First-principles data

At the PBEsol+D3(BJ) level, MgGa2SeS2Te [P1] (remark: doubtful: it includes the strain energy of another functional's geometry) shows a formation energy referenced to the P1 phases of MgGa₂Se₃Te and MgGa₂S₃Te of 0.095 meV per atom.